{"compound": "WVC₂", "space_group": "P31m", "method": "PBEsol", "C33 [GPa]": 622.3, "C44 [GPa]": 123.8, "Poisson's ratio ν_H in the Hill approximation": 0.306, "speed of sound (longitudinal, polycrystalline) [km/s]": 6.777, "transverse sound velocity v_t of the polycrystalline aggregate [km/s]": 3.585, "Θ_D (elastic) [K]": 548.2}
{"compound": "BaNi₃Zn₂", "space_group": "P6/mmm", "method": "PBEsol", "C33 [GPa]": 193.9, "C44 [GPa]": 51.11, "orientationally averaged unscreened plasma frequency [eV]": 4.385, "in-plane Drude plasma frequency [eV]": 3.021, "ħω_p,c [eV]": 6.281, "bulk resistivity × MFP, directional mean [10⁻¹⁶ Ω m²]": 14.80}
{"compound": "TiHfAu", "space_group": "P3̄m1", "method": "PBEsol", "C33 [GPa]": 275.9, "C44 [GPa]": 36.44, "orientationally averaged unscreened plasma frequency [eV]": 3.468, "in-plane Drude plasma frequency [eV]": 3.370, "ħω_p,c [eV]": 3.656, "bulk resistivity × MFP, directional mean [10⁻¹⁶ Ω m²]": 12.18}
{"compound": "SrZrPt₂", "space_group": "P4/mmm", "method": "HSE06", "C33 [GPa]": 161.0, "C44 [GPa]": 28.19, "Poisson's ratio ν_H in the Hill approximation": 0.310, "speed of sound (longitudinal, polycrystalline) [km/s]": 3.665, "transverse sound velocity v_t of the polycrystalline aggregate [km/s]": 1.922, "Θ_D (elastic) [K]": 229.0}
{"compound": "Mg₂SeTe", "space_group": "P4/mmm", "method": "PBEsol", "C33 [GPa]": 112.1, "C44 [GPa]": 34.37, "Poisson's ratio ν_H in the Hill approximation": 0.229, "speed of sound (longitudinal, polycrystalline) [km/s]": 4.798, "transverse sound velocity v_t of the polycrystalline aggregate [km/s]": 2.846, "Θ_D (elastic) [K]": 329.4}
{"compound": "KAgTe", "space_group": "P6̄m2", "method": "PBEsol", "C33 [GPa]": 28.61, "C44 [GPa]": 8.69, "Poisson's ratio ν_H in the Hill approximation": 0.276, "speed of sound (longitudinal, polycrystalline) [km/s]": 3.130, "transverse sound velocity v_t of the polycrystalline aggregate [km/s]": 1.742, "Θ_D (elastic) [K]": 182.9}
{"compound": "Ta₅Mo₂", "space_group": "R3̄m", "method": "PBEsol", "C33 [GPa]": 363.1, "C44 [GPa]": 79.77, "Poisson's ratio ν_H in the Hill approximation": 0.352, "speed of sound (longitudinal, polycrystalline) [km/s]": 4.594, "transverse sound velocity v_t of the polycrystalline aggregate [km/s]": 2.193, "Θ_D (elastic) [K]": 286.2}
{"compound": "Hf₂ZrInC", "space_group": "P4/mmm", "method": "PBEsol", "C33 [GPa]": 278.1, "C44 [GPa]": 66.07, "orientationally averaged unscreened plasma frequency [eV]": 3.329, "in-plane Drude plasma frequency [eV]": 3.234, "ħω_p,c [eV]": 3.510, "bulk resistivity × MFP, directional mean [10⁻¹⁶ Ω m²]": 18.15}